half-Heusler LiMgAs: theory against experiment

### Lattice constant a
| source | value | notes |
|---|---|---|
| PBE | 6.204 Å | calculated |
| r2SCAN | 6.157 Å | calculated |
| PBEsol | 6.153 Å | calculated |
| lab | 6.21 Å | - |
| lab | 6.222 Å | antifluorite type |
| lab | 6.22 Å | MgAgAs type |